- RuCuZn₂ (#123), neutral missing Ru atom (VRu), 32-atom supercell, referenced to the pure elements: rMS-RPBEl (remark: doubtful: it includes the strain energy of another functional's geometry) formation energy E_f 0.69 eV
- MgHgTe₂ (#115), neutral missing Te atom (VTe), 32-atom supercell, referenced to the pure elements: DFT-HSE06 (remark: doubtful: it includes the strain energy of another functional's geometry) formation energy E_f 2.47 eV
- BaAgAlGe₂ (#119), neutral Ge-on-Al antisite (GeAl), 25-atom supercell, referenced to the pure elements: DFT-HSE06 (remark: doubtful: it includes the strain energy of another functional's geometry) formation energy E_f 0.63 eV
- Ga6AlAs6Sb (R3m), neutral Ga vacancy (site 6 of 6), 42-atom cell, from the pure elements: DFT-PBEsol formation energy E_f 1.97 eV
- LiZnBO3 (P-1), Ge substituting for B (site 2 of 2), 1 in 8: DFT-HSE06 (remark: doubtful: it includes the strain energy of another functional's geometry) substitutional energy 4.40 eV
- 1T-calcium iodide, two-dimensional (2D) nanosheet, 4 monolayers: r²SCAN+D3(BJ) electron band mass 0.63 m₀
- Ba2ZnCdO2S2 (Cm): DFT (LDA) (remark: doubtful: it includes the strain energy of another functional's geometry) E_f -1.93 eV atom⁻¹
- W8Cr (I4/mmm), (110) surface, 13.2 Å film: optB86b-vdW theoretical band-gap energy 0.00 eV
- CdBiS₂Cl(1 1 0) (#12), 11.3 Å thick film: MS-PBEl electron affinity χ 3.72 eV
- In₂Al₄N₃P₃ (#1), Zn at the In position (ZnIn) (site 1 of 2), 1/4 substitution: DFT-HSE06 substitutional energy -1.18 eV
- LaPtAuAl₅ (#44): PET-OMat-S (machine-learned potential) E_f -0.71 eV atom⁻¹
- CsCl-type CsAu (Pm-3m), Cu substituting for Au, 1 in 16: DFT-HSE06 theoretical largest energy gap near the Fermi level 0.954 eV, theoretical gap between the highest occupied and lowest unoccupied levels 0.954 eV [experiment: undoped CsAu (Pm-3m): optical gap 2.5 eV (strong excitonic absorption threshold, weaker absorption at lower energies, optical absorption)]
- LiInSi₂O₆ clinopyroxene(0 0 1), 10.1 Å thick film: HSE12 theoretical band-gap energy 3.90 eV
- HfFe₅ (#216), Al at the Fe position (AlFe) (16-fold site), 1/20 substitution: DFT-r2SCAN substitutional energy -0.41 eV
- Ag₆Al(0001) (#148), 7.0 Å thick film: PET-OMat-S (machine-learned potential) surface formation energy 0.77 J/m^2
- Pt2Si3 (P63/mmc), Bi substituting for Si (6-fold site), 2.38% Bi: DFT-PBEsol density of electronic states g(E) within roughly 0.4 eV on either side of the Fermi level 0.302 states/eV per atom
- Ti₂TaIr, (110)-oriented slab, with a thickness of about 9 Å: DFT (LDA) work function φ 4.45 eV
- Hf₃Pd₂NiGaAl₂(0 1 0) (#38), 6.1 Å thick film: mBEEF density of electronic states g(E) within roughly 0.2 eV on either side of the Fermi level 0.829 states/eV per atom
- Pt₉Cu₂Ga (#123): DFT-PBEsol density of electronic states g(E) within roughly 0.4 eV on either side of the Fermi level 0.812 states/eV per atom
- Ge₃Te₄ (#166), two-dimensional (2D) nanosheet, layer number N = 1: r²SCAN+rVV10 E_f 0.02 eV atom⁻¹
- CaPt₂GeSi(1 0 0) (#129), 8.5 Å thick film: rev-vdW-DF2 work function φ 4.36 eV
- CdZn₇S₆Te₂ (#156), I at the Te position (ITe) (site 1 of 2), dopant: I, 25%: BLYP+U (remark: doubtful) net μ_spin per cell 0.475 Bohr magnetons, largest local magnetic moment (spin contribution) 0.118 Bohr magnetons
- Sc₂Pd (#227), Lu at the Sc position (LuSc) (14-fold site), 1/16 substitution: SevenNet-0+D3(BJ) (machine-learned potential) substitutional energy 0.11 eV
- Pb2Ta2O7 (C2/m): DFT-PBEsol atomic volume 18.0 A^3/atom